formula & symmetry & system & method & remark & result \\
\hline
Al12 Re1 & Im$\bar{3}$ & (001)-oriented surface, 7.5 Å slab & HSE12s & - & computed E$_{gap}$ 0.00 eV \\
La4 Sn3 & I$\bar{4}$3d & neutral vacancy on the La sublattice (VLa), cell size N$_{atoms}$ = 28 & PBEsol & - & density of electronic states g(E) within roughly 0.4 eV on either side of the Fermi level 0.809 states/eV per atom \\
Mn1 Sc1 Si1 & P4/nmm & - & mBEEF & - & total magnetic moment per atom 0.78 μB per atom \\
Sc6 Se5 & C2/m & - & PET-OMat-S (machine-learned potential) & - & formation energy -1.41 eV atom⁻¹ \\
Ni1 S3 Sn1 Ti1 & P2$_{1}$/m & atomically thin sheet, layer count 1 & LDA & doubtful: it includes the strain energy of another functional's geometry & formation energy -0.84 eV atom⁻¹ \\
Ba5Bi2O2 & C2/m & (110) surface, 10.3 Å film & r2SCAN & - & ionization potential (IP) 3.34 eV \\
Ba1 Ga1 O5 Ta1 & C2/c & (010)-oriented surface, 9.4 Å slab & HSE12 & - & computed lowest direct band-gap energy E$_{dir}$ 3.311 eV \\
Ba3 O6 Ti2 & I4/mmm & (101)-oriented surface, 7.8 Å slab & PBEsol & - & surface energy per unit area 0.90 J m⁻² \\
Cu3 Ga4 Ir1 Sr2 & P$\bar{4}$m2 & neutral Xe interstitial defect (Xe$_\text{i}$), 30-atom supercell, referenced to the pure elements & PBEsol & - & defect formation enthalpy ΔH$_{f}$ 5.32 eV \\
Li4Tl2Al2Se5S3 & P1 & - & r2SCAN & doubtful: it includes the strain energy of another functional's geometry & mixing enthalpy with respect to I$\bar{4}$ Li$_{2}$TlAlSe$_{4}$ and I$\bar{4}$ Li$_{2}$TlAlS$_{4}$ 3.488 meV/atom \\
Pd2Au5Ag & Pbam & neutral Pd vacancy, 32-atom cell & PBEsol & - & density of electronic states g(E) within roughly 0.4 eV on either side of the Fermi level 0.340 states/eV per atom \\
RbTlIn2I3Cl & Pm & - & PBEsol & - & formation energy -0.90 eV atom⁻¹ \\
La4Ag3Cu & P4/mmm & (110) surface, 7.8 Å film & HSE03 & doubtful: it includes the strain energy of another functional's geometry & surface energy per unit area 0.79 J m⁻² \\
La1 Mg1 Rh4 & F$\bar{4}$3m & neutral vacancy on the Mg sublattice (VMg), cell size N$_{atoms}$ = 24 & HSE06 & - & density of electronic states g(E) within roughly 0.4 eV on either side of the Fermi level 0.627 states/eV per atom \\
Ag6 As2 Sr1 & P4/mmm & neutral Sr-on-Ag antisite defect (SrAg) (site 3 of 3), 36-atom supercell, referenced to the pure elements & r2SCAN+SOC & doubtful: it includes the strain energy of another functional's geometry & defect formation enthalpy ΔH$_{f}$ -0.49 eV \\
Ta2Ni3 & P4/nmm & (100) surface, 6.3 Å film & BLYP & - & density of electronic states g(E) within roughly 0.2 eV on either side of the Fermi level 1.098 states/eV per atom \\